## TiO2 in Pbcn
r2SCAN meta-GGA results
shear modulus G: 112 GPa
modulus of elasticity in tension: 289 GPa
experiment: TiO2 (phase not stated): shear modulus 112 GPa (298 K, isotropic average from single-crystal elastic constants), Young's modulus 276 GPa

## monoclinic Y2C3I in C2/m
rev-vdW-DF2 results
E_f: -0.62 eV atom⁻¹

## triclinic perovskite NiBiO3 (112) surface
r2SCAN+U results
adsorption energy E_ads of CO on a surface metal or metalloid cation: -0.69 eV

## tetragonal Zn2PtIr (111) surface in P4/mmm
RPBE results
energy of adsorption of CO (GGA-RPBE): -2.23 eV

## rhombohedral VAlO3 in R3c
r2SCAN meta-GGA results
B_0: 235 GPa

## 2H-MoTe2 in P63/mmc, elements: metals
r2SCAN+rVV10 results
minimum swap energy ΔE_swap over pairs of unlike atoms: 6.06 eV

## monoclinic Mo8BeCa7Sr4Ba12O48 in Cm
HSE06 hybrid DFT results
E_f: -2.69 eV atom⁻¹

## tetragonal TiZrSrBaN4 in P4mm
HSE06 hybrid DFT results
calculated band gap: 2.05 eV

## triclinic Nb38TaO40 (-111) surface in P1
r2SCAN meta-GGA results
E_surf: 2.03 J m⁻²

## hexagonal BiLa3N in P63/mmc
r2SCAN+rVV10 results
B_0: 59 GPa

## triclinic SnFe6K6Si17O48 in P1
r2SCAN+U results
calculated band gap: 3.62 eV

## monoclinic Ta3FeCa3RbO13 in P21
r2SCAN meta-GGA results
magnetic moment per atom: 0.00 μB per atom

## HgGa2Se2 in R-3m
vdW-DF3-opt2 results
calculated band gap: 0.81 eV

## RbGaSe2 in C2/c, As on Se's site
the study of a defect (r2SCAN, along one configuration coordinate) results
Huang-Rhys factor of the defect: 25.3

## tetragonal La3Si6N11 in P4bm
r2SCAN meta-GGA results
calculated band gap: 3.45 eV

## cubic AlPtNb in F-43m
r2SCAN with spin-orbit coupling results
relative weight of the Rashba component in the r2SCAN conduction-band-edge spin texture: 0.00 %
r²SCAN single-axis weight of the spin polarisation at the bottom of the conduction band: 50 %
overall weight of one spin axis in the CB-edge spin texture with the r2SCAN meta-GGA: 33 %
valley splitting energy at the top of the valence band with the r2SCAN meta-GGA: 0.000 meV

## triclinic CaBaH4 in P-1
r2SCAN meta-GGA results
mass density: 3.31 g/cm^3
energy relative to competing phases: 40 meV per atom
cohesive energy E_c: 2.86 eV atom⁻¹

## triclinic AgNaP6O16 in P1
r2SCAN+rVV10 results
E_f: -2.12 eV atom⁻¹

## trigonal Hg6Zr6C5 in P-3m1
r2SCAN meta-GGA results
mass density: 10.14 g/cm^3
energy relative to competing phases: 12 meV per atom
cohesive energy E_c: 5.05 eV atom⁻¹
density of states at the Fermi energy: 0.28 per eV per atom

## Mg24HgZn7O32 in P-42m
r2SCAN meta-GGA results
shear modulus G: 110 GPa
modulus of elasticity in tension: 271 GPa

## monoclinic AlIn7As8 in C2
HSE06 hybrid DFT results
calculated band gap: 0.72 eV

## triclinic S6O17 in P1
r2SCAN+rVV10 results
E_ST (hole): 1.17 eV
self-trapped hole level depth: 2.55 eV

## triclinic CrCa2N3 in P-1
r2SCAN meta-GGA results
magnetic moment per atom: 0.00 μB per atom

## tetragonal CuSm2LiO2Se2 in P-4m2
r2SCAN meta-GGA results
B_0: 80 GPa